| Formula | Case | Theory | Remark | Isotropic part of the ⁶⁷Zn hyperfine interaction [MHz] | Smallest-magnitude principal component of the zinc-67 hyperfine interaction [MHz] | Principal ⁶⁷Zn HFCC (middle in magnitude) [MHz] | Principal ⁶⁷Zn hyperfine coupling constant of largest magnitude [MHz] |
|---|---|---|---|---|---|---|---|
| InGaZnO$_4$ in the amorphous state | Zn atom (neighbours O at 1.95, 1.98 and 2.02 Å; nearest metal Ga at 2.79 Å; 3.61 Å from the defect) at an O vacancy (charge +1; the missing O was bonded to 2 Ga and 1 Zn; nearest metals Ga at 2.3 Å, Zn at 2.7 Å, Ga at 3.2 Å, Ga at 3.3 Å and Zn at 3.5 Å) | LAK on r²SCAN geometries | not checked against measurements; a learned potential made the glass; the isotropic part lacks core polarization; this form is never the stable one in HSE06 | 193 | 182 | 186 | 212 |